First-principles data

DFT-r2SCAN predicts that LiF (lithium fluoride) has a mean phonon frequency (Li) of 391 cm-1 and a mean phonon frequency (F) of 281 cm-1.
r2SCAN+rVV10 predicts that Cs3InO3 [P21/c] has a mean phonon frequency (Cs) of 70 cm-1, a mean phonon frequency (In) of 159 cm-1 and a mean phonon frequency (O) of 304 cm-1.
DFT-r2SCAN predicts that DyNiP [P63/mmc] has a mean phonon frequency (Dy) of 104 cm-1, a mean phonon frequency (Ni) of 183 cm-1 and a mean phonon frequency (P) of 293 cm-1.
r2SCAN+U predicts that SrV2O(PO4)2 [Pnma] has a mean phonon frequency (Sr) of 134 cm-1, a mean phonon frequency (V) of 294 cm-1, a mean phonon frequency (P) of 649 cm-1 and a mean phonon frequency (O) of 502 cm-1.
r2SCAN+rVV10 gives NiPtS4 [P2/m] a mean phonon frequency of 257 cm-1, a Debye temperature of the mean phonon frequency of 493 K, a widest phonon gap of 0 cm-1, a zero point energy of 47.8 meV/atom and an isochoric specific heat at 298 K of 0.341 J/(g K).
r2SCAN+rVV10 predicts that RbSeH [P21/m] has a mean phonon frequency (Rb) of 69 cm-1, a mean phonon frequency (H) of 990 cm-1 and a mean phonon frequency (Se) of 80 cm-1.
r2SCAN+U gives Mn4Nb2O9 [P-3c1] a mean phonon frequency (Mn) of 186 cm-1, a mean phonon frequency (Nb) of 247 cm-1 and a mean phonon frequency (O) of 413 cm-1.
r2SCAN+rVV10 gives Ca(N3)2·2H2O [P21/c] a mean phonon frequency (Ca) of 198 cm-1, a mean phonon frequency (O) of 409 cm-1, a mean phonon frequency (N) of 648 cm-1 and a mean phonon frequency (H) of 1655 cm-1.
DFT-r2SCAN predicts that La2MgRuO6 [R-3] has a mean phonon frequency (La) of 119 cm-1, a mean phonon frequency (Mg) of 357 cm-1, a mean phonon frequency (Ru) of 263 cm-1 and a mean phonon frequency (O) of 387 cm-1.
r2SCAN+U predicts that NiSbF5 [P-1] has a mean phonon frequency (Ni) of 230 cm-1, a mean phonon frequency (Sb) of 149 cm-1 and a mean phonon frequency (F) of 289 cm-1.
DFT-r2SCAN gives La3PdO6 [R-3] a mean phonon frequency (La) of 139 cm-1, a mean phonon frequency (Pd) of 199 cm-1 and a mean phonon frequency (O) of 351 cm-1.
DFT-r2SCAN gives Cu3In3O8 [P21/c] a mean phonon frequency (Cu) of 234 cm-1, a mean phonon frequency (In) of 166 cm-1 and a mean phonon frequency (O) of 439 cm-1.
r2SCAN+rVV10 predicts that Mg(NO3)2·2H2O [P21/c] has a mean phonon frequency (Mg) of 318 cm-1, a mean phonon frequency (N) of 953 cm-1, a mean phonon frequency (H) of 1678 cm-1 and a mean phonon frequency (O) of 475 cm-1.
DFT-r2SCAN gives LiLaTiO4 [P4/nmm] a mean phonon frequency (Li) of 377 cm-1, a mean phonon frequency (La) of 140 cm-1, a mean phonon frequency (Ti) of 347 cm-1 and a mean phonon frequency (O) of 397 cm-1.
DFT-r2SCAN gives BaYCuS3 [Cmcm] a mean phonon frequency (Ba) of 83 cm-1, a mean phonon frequency (Y) of 150 cm-1, a mean phonon frequency (Cu) of 115 cm-1 and a mean phonon frequency (S) of 231 cm-1.
DFT-r2SCAN gives ZnWN2 [P63/mmc] a mean phonon frequency (Zn) of 156 cm-1, a mean phonon frequency (W) of 214 cm-1 and a mean phonon frequency (N) of 553 cm-1.
r2SCAN+U predicts that CaCrO(AsO4) [C2/c] has a mean phonon frequency (Ca) of 202 cm-1, a mean phonon frequency (Cr) of 309 cm-1, a mean phonon frequency (As) of 334 cm-1 and a mean phonon frequency (O) of 466 cm-1.
DFT-r2SCAN predicts that CaTa2O6 (calcium metatantalate) [P42/mnm] has a mean phonon frequency (Ca) of 245 cm-1, a mean phonon frequency (Ta) of 169 cm-1 and a mean phonon frequency (O) of 442 cm-1.
DFT-r2SCAN predicts that LiInO2 [I41/amd] has a mean phonon frequency (Li) of 288 cm-1, a mean phonon frequency (In) of 181 cm-1 and a mean phonon frequency (O) of 386 cm-1.
r2SCAN+rVV10 predicts that TlNbOBr4 [C2] has a mean phonon frequency (Tl) of 40 cm-1, a mean phonon frequency (Nb) of 208 cm-1, a mean phonon frequency (O) of 423 cm-1 and a mean phonon frequency (Br) of 109 cm-1.
r2SCAN+rVV10 predicts that Rb6OBr4 [R-3c] has a mean phonon frequency (Rb) of 77 cm-1, a mean phonon frequency (O) of 256 cm-1 and a mean phonon frequency (Br) of 73 cm-1.
DFT-r2SCAN gives Cu2MnGaSe4 [I-42m] a mean phonon frequency (Cu) of 130 cm-1, a mean phonon frequency (Mn) of 170 cm-1, a mean phonon frequency (Ga) of 168 cm-1 and a mean phonon frequency (Se) of 154 cm-1.
r2SCAN+rVV10 predicts that AsP3 [Cm] has a mean phonon frequency of 253 cm-1, a Debye temperature of the mean phonon frequency of 485 K, a widest phonon gap of 105 cm-1, a zero point energy of 47.0 meV/atom and an isochoric specific heat at 298 K of 0.512 J/(g K).
DFT-r2SCAN gives BaMg2FeH8 [P-3m1] a mean phonon frequency (Ba) of 92 cm-1, a mean phonon frequency (Mg) of 243 cm-1, a mean phonon frequency (Fe) of 271 cm-1 and a mean phonon frequency (H) of 1059 cm-1.